Calculated properties

Formula; System; Theory; Minimum Cl-Ir distance between adsorbate Cl and surface Ir [Å]; Minimum Ti-O distance between adsorbate Ti and surface O [Å]; Largest adsorption-induced change in Ti-Cl bond length [Å]
TiCl4 on p(2×2)-O/Ir(111), 0.25 ML O in fcc hollows; coverage 0.98 × 10¹⁴ cm⁻², molecular state; r²SCAN+rVV10; 2.40; 1.97; 0.293